First-principles data

Compound & Space group & System & Method & Result \\
\hline
AlIn3NP3 & Cm & +2.4% shear strain between [100] and [010] & r²SCAN & E$_{strain}$ 1.235 meV/atom; tangential stress 0.774 GPa \\
Bi3InS6 & R3m & +4.5% biaxial strain in the (0001) plane, other dimensions held & LDA & E$_{strain}$ 40.53 meV/atom; direction-averaged in-plane stress σ$_{ip}$ (positive for tension) 5.564 GPa \\
Ge$_{3}$Si$_{6}$Sn & Imm2, orthorhombic & under biaxial strain of -3% in the (100) plane & BEEF-vdW & E$_{strain}$ 22.03 meV/atom; direction-averaged in-plane stress σ$_{ip}$ (positive for tension) -4.983 GPa \\
cubic boron monoarsenide & - & [110]–[001] shear strain: +2.25% & r²SCAN & E$_{strain}$ 3.409 meV/atom; tangential stress 3.540 GPa \\